NiCo7Si8 (R3, #146), (0001) in-plane biaxial strain of -0.75% by PBEsol → density of states within about 0.4 eV of the Fermi level 0.297 states/eV per atom, energy relative to the unstrained cell 1.720 meV/atom, mean in-plane stress, positive in tension -3.439 GPa
NiCoHf3Si3 (Amm2, #38), (001) in-plane biaxial strain of -1.6% by PBE → density of states within about 0.4 eV of the Fermi level 0.576 states/eV per atom, energy relative to the unstrained cell 7.291 meV/atom, mean in-plane stress, positive in tension -4.909 GPa
AlTa6SiC4 (P-6m2, #187) by PW91 → density of states within about 0.4 eV of the Fermi level 0.319 states/eV per atom
RuCo3NiSi10 (Cm), at 4 GPa by PBEsol (remark: doubtful: the cells may differ in a second way, such as a distortion that only some of them made, so their differences needn't come from the stated change) → density of states within about 0.4 eV of the Fermi level 0.296 states/eV per atom
Ru3NbO8 (Cmmm, #65) by PBE → density of states within about 0.4 eV of the Fermi level 0.538 states/eV per atom
MoW2N3 (Imm2, #44), (001) in-plane biaxial strain of +1.2% by PBEsol → density of states within about 0.4 eV of the Fermi level 0.537 states/eV per atom, energy relative to the unstrained cell 6.929 meV/atom, mean in-plane stress, positive in tension 9.190 GPa
SnPt3Se8 (C2/m), -1% biaxial strain in the (100) plane by GFN1-xTB (tight binding) → density of states within about 0.4 eV of the Fermi level 0.283 states/eV per atom
Mo2WTaSi8 (Cmm2, #35), under an applied pressure of 6 GPa by PBEsol → density of states within about 0.4 eV of the Fermi level 0.233 states/eV per atom
W2RbO6 (Fd-3m, #227) by LDA (remark: doubtful: the average over energy may be far from the value at the Fermi level itself, and can even change the other way) → density of states within about 0.4 eV of the Fermi level 0.503 states/eV per atom
WCrO4 (Immm), +4.5% shear strain between [001] and [010] by PBE → density of states within about 0.4 eV of the Fermi level 0.194 states/eV per atom, largest spin moment on one atom 2.678 μB, energy relative to the unstrained cell 26.29 meV/atom, shear stress 4.618 GPa
hP12-WB2 (P63/mmc) by SCAN → density of states within about 0.4 eV of the Fermi level 0.255 states/eV per atom
V2WNbO8 (P2/m, #10) by PBE → density of states within about 0.4 eV of the Fermi level 0.498 states/eV per atom, spin polarisation near the Fermi level 69.38 %, largest spin moment on one atom 1.644 μB
ReVS2Te2 (Pm, #6) by PBE → density of states within about 0.4 eV of the Fermi level 0.495 states/eV per atom
WTaCN (P-6, #174) by vdW-DF-cx → density of states within about 0.4 eV of the Fermi level 0.156 states/eV per atom
NbSi2C3 (P3m1, #156) by LDA (remark: doubtful: the average over energy may be far from the value at the Fermi level itself, and can even change the other way) → density of states within about 0.4 eV of the Fermi level 0.308 states/eV per atom
NbMo3S8 (P-6m2), +3% biaxial strain in the (0001) plane by LDA (remark: doubtful) → density of states within about 0.4 eV of the Fermi level 0.201 states/eV per atom
HfNbAlC (P-3m1) by RPBE → density of states within about 0.4 eV of the Fermi level 0.355 states/eV per atom
AuAg2CuIn12 (Pmm2), at 2 GPa by r2SCAN → density of states within about 0.4 eV of the Fermi level 0.317 states/eV per atom
Cu2OSe (P-6m2, #187), under an applied pressure of 6 GPa by PBE → density of states within about 0.4 eV of the Fermi level 0.493 states/eV per atom, spin polarisation near the Fermi level -14.95 %, largest spin moment on one atom 0.167 μB
WNbS2Se2 (Pm, #6) by GFN1-xTB (tight binding) → density of states within about 0.4 eV of the Fermi level 0.524 states/eV per atom
Al8Cu2Ni5Ir (Cmmm, #65), (001) in-plane biaxial strain of +2% by PBE → density of states within about 0.4 eV of the Fermi level 0.371 states/eV per atom
Al3CuNiCo (Cmcm, #63), under an applied pressure of 6 GPa by PBEsol → density of states within about 0.4 eV of the Fermi level 0.469 states/eV per atom
WTaS4 (P-3m1, #164) by PBE (remark: doubtful) → density of states within about 0.4 eV of the Fermi level 0.319 states/eV per atom
Ga3Ni2Co4Fe3 (P-3m1, #164) by LDA → density of states within about 0.4 eV of the Fermi level 0.885 states/eV per atom, spin polarisation near the Fermi level -45.90 %, largest spin moment on one atom 2.664 μB